DFT results

1. amorphous InGaZnO4 (cooled at 270 K/ps), In atom (bonded to 5 O; 3.48 Å from the defect) at interstitial H (charge -1; as H on metal; nearest metals Ga at 1.8 Å, Zn at 1.8 Å, Zn at 2.0 Å, Ga at 2.7 Å and In at 3.5 Å): HSE06 on r²SCAN geometries (remark: such values missed their lab check, which had only other elements; a learned potential made the glass; usually not the lowest form at this charge) quadrupole coupling C_Q of ¹¹⁵In -200 MHz
2. amorphous InGaZnO_x (In/Ga/Zn molar ratio 2/1/1), In atom (bonded to 5 O; 2.78 Å from the defect) at an O vacancy (charge +2; the missing O was bonded to 3 In and 1 Zn; nearest metals In at 2.1 Å, In at 2.4 Å, Zn at 2.5 Å, In at 2.8 Å and Zn at 3.1 Å): HSE06 on r²SCAN geometries (remark: such values missed their lab check, which had only other elements; a learned potential made the glass; includes a lasting rearrangement of the glass) quadrupole coupling C_Q of ¹¹⁵In 243 MHz
3. In$_2$O$_3$ (amorphous), In atom (bonded to 6 O; 3.73 Å from the defect) at an O vacancy (charge 0; the missing O was bonded to 4 In; nearest metals In at 1.8 Å, In at 2.0 Å, In at 2.6 Å, In at 3.0 Å and In at 3.7 Å): DFT-r2SCAN (remark: such values missed their lab check, which had only other elements; a learned potential made the glass; it may ionize in a larger cell) quadrupole coupling C_Q of ¹¹⁵In -174 MHz, field-gradient asymmetry η 0.73
4. amorphous InGaZnO_x (In/Ga/Zn molar ratio 2/2/1), In atom (bonded to 5 O at 2.05 to 2.27 Å), defect-free, quenched sample 6: HSE06 on r²SCAN geometries (remark: such values missed their lab check, which had only other elements; a learned potential made the glass; the sign means little, as η is near 1) quadrupole coupling C_Q of ¹¹⁵In -164 MHz